Simulation summary

compound, system, theory, remark, result
"(0001) face of α-quartz SiO2 with 9.7 geminal silanols per nm², after 6.3 OH per nm² were substituted by Cl", "reaction OH(surface) + HCl(g) → Cl(surface) + H2O(g), lateral cell area of 1.44 nm²", HSE06//r²SCAN+rVV10, "not checked against measurements; a rebuilt layer, which a real surface needn't reach", ΔE_r averaged over the coverage interval starting at 3.5 nm⁻² and ending at this coverage 0.39 eV
"GaN(0001) surface precovered with 3/4 ML OH and 1/4 ML H2O atop Ga, with 7.6 HF per nm² then adsorbed", "reaction HF(g) → HF(surface, split or whole), lateral cell area of 1.05 nm²", HSE06//r²SCAN+rVV10, "not checked against measurements; a rebuilt layer, which a real surface needn't reach; the polar slab has an unscreened field; the starting surface has a lower form", mean energy of reaction for building up this coverage from zero -1.12 eV
"ZrN(100) slab, initially bare, with Cl surface coverage of 4.8 atoms per square nanometre", "reaction Cl(g) → Cl(surface), lateral cell area of 0.84 nm²", RPBE//r²SCAN+rVV10, not checked against measurements, mean energy of reaction for building up this coverage from zero -3.95 eV
"initially bare bixbyite Y2O3(111), after replacing 0.5 O per nm² by 2 Br each", "reaction O(surface) + 2 HBr(g) → 2 Br(surface) + H2O(g), 1.94 nm² cell", RPBE//r²SCAN+rVV10, not checked against measurements, mean energy of reaction for building up this coverage from zero -2.99 eV
"initially bare CoSi2(111), ending in a Si-Co-Si trilayer, after adsorbing 0.9 Br per nm²", "reaction HBr(g) → Br(surface) + 1/2 H2(g), 1.10 nm² cell", r²SCAN+rVV10, not checked against measurements, mean energy of reaction for building up this coverage from zero -1.37 eV
"initially bare Au(100), after adsorbing 17.8 H per nm²", "reaction H(g) → H(surface), 1.34 nm² cell", r²SCAN+rVV10, "this method missed its lab check; a rebuilt layer, which a real surface needn't reach", mean energy of reaction for building up this coverage from zero -2.16 eV
initially unpassivated rhodium (100) surface with fluorine adsorbed to an areal density of 3.5 atoms/nm², "reaction HF(g) → F(surface) + 1/2 H2(g), lateral cell area of 1.15 nm²", r²SCAN+rVV10, this method missed its lab check; its electronic state is in doubt, mean energy of reaction for building up this coverage from zero -0.33 eV
initially clean Si(100)-p(2×2) with buckled dimers after adsorption of 13.5 I atoms per nm², "reaction 1/2 I2(g) → I(surface), lateral cell area of 1.18 nm²", r²SCAN+rVV10, "this method missed its lab check on metals; a rebuilt layer, which a real surface needn't reach", mean energy of reaction for building up this coverage from zero -1.05 eV; ΔE_r averaged over the coverage interval starting at 10.2 nm⁻² and ending at this coverage -0.27 eV
"initially bare Ag(111), after adsorbing 4.6 F per nm²", "reaction HF(g) → F(surface) + 1/2 H2(g), 0.86 nm² cell", rev-vdW-DF2//r²SCAN+rVV10, r2SCAN+rVV10 missed its lab check, mean energy of reaction for building up this coverage from zero 0.19 eV
initially bare Cu2O(111) with 2.4 O per nm² removed and 2 Cl put in place of each, "reaction O(surface) + Cl2(g) → 2 Cl(surface) + 1/2 O2(g), lateral cell area of 1.24 nm²", rev-vdW-DF2//r²SCAN+rVV10, "not checked against measurements; a rebuilt layer, which a real surface needn't reach", mean energy of reaction for building up this coverage from zero -1.78 eV
clean TiO2-terminated tetragonal SrTiO3(001) surface after substitution of 2.5 O nm⁻² by 2 F each, "reaction O(surface) + 2 HF(g) → 2 F(surface) + H2O(g), lateral cell area of 1.21 nm²", HSE06//r²SCAN+rVV10, not checked against measurements, mean energy of reaction for building up this coverage from zero -2.38 eV; ΔE_r averaged over the coverage interval starting at 0.8 nm⁻² and ending at this coverage -2.33 eV
"initially bare α-Al2O3(1-102), after replacing 6.6 O per nm² by S", "reaction O(surface) + H2S(g) → S(surface) + H2O(g), lateral cell area of 1.22 nm²", rev-vdW-DF2//r²SCAN+rVV10, "not checked against measurements; a rebuilt layer, which a real surface needn't reach", mean energy of reaction for building up this coverage from zero 0.67 eV; ΔE_r averaged over the coverage interval starting at 4.1 nm⁻² and ending at this coverage 0.69 eV
"diamond(111), with one H on each top C atom, after replacing 18.3 H per nm² by Cl", "reaction H(surface) + 1/2 Cl2(g) → Cl(surface) + 1/2 H2(g), lateral cell area of 0.88 nm²", rev-vdW-DF2//r²SCAN+rVV10, "r2SCAN+rVV10 missed its lab check on metals; a rebuilt layer, which a real surface needn't reach", mean energy of reaction for building up this coverage from zero 1.20 eV
"half-monolayer (2×1)-O structure on W(110), with O in threefold-coordinated hollows, after adsorbing Cl at an areal density of 10.6 × 10¹⁴ cm⁻²", "reaction 1/2 Cl2(g) → Cl(surface), lateral cell area of 1.13 nm²", rev-vdW-DF2//r²SCAN+rVV10, "r2SCAN+rVV10 missed its lab check; a rebuilt layer, which a real surface needn't reach", mean energy of reaction for building up this coverage from zero -1.57 eV; ΔE_r averaged over the coverage interval starting at 7.1 nm⁻² and ending at this coverage -0.83 eV
initially clean m-WO3(001) with an adsorbed HBr density of 5.5 × 10¹⁴ cm⁻², "reaction HBr(g) → HBr(surface, split or whole), lateral cell area of 1.08 nm²", RPBE//r²SCAN+rVV10, not checked against measurements, mean energy of reaction for building up this coverage from zero -0.04 eV; ΔE_r averaged over the coverage interval starting at 3.7 nm⁻² and ending at this coverage -0.27 eV
"β-Si3N4(10-10) terminated with 4.5 NH2 and 4.5 NH per nm², at an adsorbed HF coverage of 3.0 per nm²", "reaction HF(g) → HF(surface, split or whole), lateral cell area of 1.32 nm²", r²SCAN+rVV10, not checked against measurements, mean energy of reaction for building up this coverage from zero -1.57 eV; ΔE_r averaged over the coverage interval starting at 1.5 nm⁻² and ending at this coverage -1.53 eV
"initially bare Nb(110), after adsorbing 6.5 I per nm²", "reaction HI(g) → I(surface) + 1/2 H2(g), 0.92 nm² cell", rev-vdW-DF2//r²SCAN+rVV10, r2SCAN+rVV10 missed its lab check, mean energy of reaction for building up this coverage from zero -2.65 eV
"TiN(100) slab, initially bare, with S surface coverage of 1.4 atoms per square nanometre", "reaction S(g) → S(surface), lateral cell area of 0.71 nm²", RPBE//r²SCAN+rVV10, "not checked against measurements; a rebuilt layer, which a real surface needn't reach", mean energy of reaction for building up this coverage from zero -3.65 eV
"dimerized Ge(100)-(2×1) surface with one H per dimer atom, after 6.3 O/nm² are adsorbed", "reaction 1/2 O2(g) → O(surface), lateral cell area of 1.28 nm²", RPBE//r²SCAN+rVV10, "r2SCAN+rVV10 missed its lab check on metals; a rebuilt layer, which a real surface needn't reach", mean energy of reaction for building up this coverage from zero -2.33 eV; ΔE_r averaged over the coverage interval starting at 3.1 nm⁻² and ending at this coverage -2.30 eV
"initially bare NiSi(010), in the setting Pnma, whose b is the shortest axis, after adsorbing 3.5 S per nm²", "reaction 1/2 S2(g) → S(surface), 1.13 nm² cell", r²SCAN+rVV10, "not checked against measurements; a rebuilt layer, which a real surface needn't reach; the starting surface has a lower form", mean energy of reaction for building up this coverage from zero -2.85 eV; ΔE_r averaged over the coverage interval starting at 0.9 nm⁻² and ending at this coverage -2.86 eV
4H-SiC(0001)–H (one H per topmost Si) after Br substitution at 3.1 sites per nm², "reaction H(surface) + HBr(g) → Br(surface) + H2(g), lateral cell area of 0.98 nm²", r²SCAN+rVV10, this method missed its lab check on metals; on the hexagonally stacked one of this polytype's two terraces, mean energy of reaction for building up this coverage from zero -0.95 eV; ΔE_r averaged over the coverage interval starting at 1.0 nm⁻² and ending at this coverage -0.95 eV
"initially bare rutile GeO2(110), after replacing 3.7 O per nm² by 2 Cl each", "reaction O(surface) + 2 HCl(g) → 2 Cl(surface) + H2O(g), 1.07 nm² cell", r²SCAN+rVV10, not checked against measurements; sensitive to the slab's thickness, mean energy of reaction for building up this coverage from zero -0.82 eV; ΔE_r averaged over the coverage interval starting at 2.8 nm⁻² and ending at this coverage 0.12 eV
initially unpassivated tantalum (110) surface with chlorine adsorbed to an areal density of 6.5 atoms/nm², "reaction HCl(g) → Cl(surface) + 1/2 H2(g), lateral cell area of 0.92 nm²", RPBE//r²SCAN+rVV10, r2SCAN+rVV10 missed its lab check, mean energy of reaction for building up this coverage from zero -1.89 eV
initially unpassivated ruthenium (10-10) surface with nitrogen adsorbed to an areal density of 6.5 atoms/nm², "reaction NH3(g) → N(surface) + 3/2 H2(g), lateral cell area of 0.92 nm²", rev-vdW-DF2//r²SCAN+rVV10, r2SCAN+rVV10 missed its lab check; r2SCAN+rVV10's magnetism here may be an artefact, mean energy of reaction for building up this coverage from zero 0.16 eV